* MgAg2TiSe4 [I-4], (100) surface, 14.8 Å film: PBEsol surface energy 0.29 J/m2
* Cs2ZnCl2F3 [Cmmm]: PBEsol (remark: doubtful: the cell and its end members may not have kept one structure) energy of mixing from Cs2ZnF5 and Cs2ZnCl5 in the P4/mmm structure -40.10 meV/atom
* SnCoFe2N [P4/mmm], neutral Fe vacancy, 30-atom supercell: PBEsol spin polarisation near the Fermi level -16.89 %, net spin moment of the cell 17.87 μB, largest spin moment on one atom 1.513 μB
* V2NiO6 (001) [C2/c], film thickness 5.3 Å: r²SCAN electron affinity 6.42 eV